{"compound": "K2SrHgF6", "space_group": "P21/c, No. 14", "method": "DFT (r2SCAN)", "density [g/cm³]": 4.42, "cohesive energy [eV/atom]": 3.84}
{"compound": "LAU-type SiO2 at 250 K and 6 bar", "method": "PBE-D3(BJ)", "energy above the quartz form [kJ/mol per T]": 11.5}
{"compound": "Lu5Ir3(10-10) surface", "space_group": "P63/mcm, No. 193", "method": "DFT (r2SCAN)", "surface energy [J/m²]": 1.40}
{"compound": "−1% strained Os3Au/Ru(0001) surface at 100 Pa and 150 °C", "method": "Our DFT code (PBE)", "lowest exchange energy with the second layer [eV]": -0.32, "barrier of O + H [eV]": 1.66, "barrier of OH + H [eV]": 0.92, "log10 of the cleaning time in seconds": 6.41}
{"compound": "BaSrAlGe", "space_group": "P3m1", "method": "r²SCAN+rVV10", "magnetic moment [μB per atom]": 0.00}
{"compound": "MgV2B5", "space_group": "R-3m, No. 166", "method": "DFT (r2SCAN)", "mean surface energy of the equilibrium shape [J/m²]": 1.67, "share of the equilibrium shape on its main form of face [%]": 51, "flatness of the equilibrium shape": 2.37, "elongation of the equilibrium shape": 1, "sphericity of the equilibrium shape": 0.81, "formation energy of a 5 nm particle [eV per atom]": -0.459}
{"compound": "KBa4B3N6", "space_group": "R-3m, No. 166", "method": "DFT (r2SCAN)", "formation energy [eV per atom]": -1.12}
{"compound": "Si: silicon with 1 F and 1 Sn added, and 3 Si removed, in charge state −1, structure 2d2a2c", "method": "DFT (r2SCAN)", "energy from the start [eV]": -1.18}
{"compound": "Zr3V2As3", "space_group": "P4/nmm, No. 129", "method": "r²SCAN+rVV10", "magnetic moment [μB per atom]": 0.00}
{"compound": "ordered Rb0.5Na0.5AlGe0.5Si0.5", "space_group": "P4/nmm, No. 129", "method": "DFT (r2SCAN)", "magnetic moment [μB per atom]": 0.00}
{"compound": "GaAs–40% GaP solid solution with 10^19.6 cm⁻³ Zn doping, grown at 600 °C (anion share 0.7)", "method": "HSE (33% exact exchange) defect energies in mass action", "supersaturation [eV]": 0.171}
{"compound": "ZnTe:As (N_As = 10^16.75 cm⁻³, T_growth = 750 °C, anion share = 0.1)", "method": "VASP (PBEsol with hybrid band edges)", "remark": "in holes, at the solubility limit", "log10 of the doping limit per cm³": 19.10}